First-principles data

r2SCAN+rVV10 gives non-crystalline silicon-nitrogen-hydrogen (45 at.% Si, 15 at.% N and 40 at.% H, density 2.065 g/cm³) (remark: a learned potential made the glass; this method failed its lab check; its conductivities tend to be low) a κ_AF at room temperature of 0.580 W/m-K and a thermal diffusivity κ/(ρc) at room temperature of 0.318 mm²/s.
r2SCAN+rVV10 gives non-crystalline Si0.58Al0.33Ti0.09O1.84 (remark: a learned potential made the glass; this method failed its lab check; its conductivities tend to be low) a κ_AF at room temperature of 0.926 W/m-K and a thermal diffusivity κ/(ρc) at room temperature of 0.496 mm²/s.